[CCSD(T)//ωB97X-D3(BJ)] gaseous HfFCl, name: chlorofluorohafnium (remark: not checked against measurements): E(neutral) − E(anion) at the anion's equilibrium geometry = 1.36 eV